Computed values

Within HSE06, the complex formed by a substitutional nitrogen impurity at the arsenic site and hydrogen at an interstitial site in cubic gallium arsenide (net spin 1 μB at charge 0 and 0 μB at charge -1, in a metastable form at charge 0) (remark: one vibration describes it poorly; such values missed their lab check) is found to have a ħω_eff, charge state q = 0, along the 0/-1 configuration coordinate of 15 meV, a S (q = -1, from the q = 0 geometry) of 37 and a ħω_eff, charge state q = -1, along the 0/-1 configuration coordinate of 20 meV. Within r²SCAN, Sn on Si's site next to interstitial F in diamond cubic Si (Fd-3m) (net spin 1 μB at charge 0 and 0 μB at charge -1, in a metastable form at charge 0) (remark: one charge is never the lowest (negative U); such values missed their lab check) is found to have a ħω_eff, charge state q = 0, along the 0/-1 configuration coordinate of 24 meV, a reorganisation energy λ for q = -1, starting at the q = 0 equilibrium geometry of 0.13 eV, a S (q = -1, from the q = 0 geometry) of 4.9, a ħω_eff, charge state q = -1, along the 0/-1 configuration coordinate of 27 meV and an emission bandwidth at 0 K for electron capture by a center of charge 0 of 0.15 eV. A substitutional zinc impurity at the titanium site in anatase titanium dioxide (I41/amd, tetragonal) (net spin 1 μB at charge -1 and 0 μB at charge -2) was studied in DD-r2SCAN (remark: one charge is never the lowest (negative U); such values missed their lab check), where its ħω_eff, charge state q = -1, along the -1/-2 configuration coordinate equals 38 meV, its reorganisation energy λ for q = -2, starting at the q = -1 equilibrium geometry equals 1.57 eV, its S (q = -2, from the q = -1 geometry) equals 33, its ħω_eff, charge state q = -2, along the -1/-2 configuration coordinate equals 44 meV and its emission bandwidth at 0 K for electron capture by a center of charge -1 equals 0.63 eV. Within r²SCAN, a substitutional cobalt impurity at the yttrium site in cubic yttrium oxide (on the Y site with 6 O neighbours at a mean 2.28 Å, net spin 6 μB at charge +2 and 5 μB at charge +1, in a metastable form at charge +1) (remark: the same atoms are lower as another defect; the spin is unsure; one charge would lose its carrier to a band; such values missed their lab check) is found to have a ħω_eff, charge state q = +2, along the +2/+1 configuration coordinate of 27 meV, a reorganisation energy λ for q = +1, starting at the q = +2 equilibrium geometry of 0.94 eV, a S (q = +1, from the q = +2 geometry) of 22, a ħω_eff, charge state q = +1, along the +2/+1 configuration coordinate of 35 meV and an emission bandwidth at 0 K for electron capture by a center of charge +2 of 0.50 eV. Within HISS, the complex formed by a substitutional magnesium impurity at the hafnium site and hydrogen at an interstitial site in baddeleyite-type hafnium oxide (net spin 1 μB at charge 0 and 0 μB at charge -1) (remark: one charge is never the lowest (negative U); such values missed their lab check) is found to have a ħω_eff, charge state q = 0, along the 0/-1 configuration coordinate of 28 meV, a reorganisation energy λ for q = -1, starting at the q = 0 equilibrium geometry of 1.73 eV, a S (q = -1, from the q = 0 geometry) of 50, a ħω_eff, charge state q = -1, along the 0/-1 configuration coordinate of 31 meV and an emission bandwidth at 0 K for electron capture by a center of charge 0 of 0.60 eV.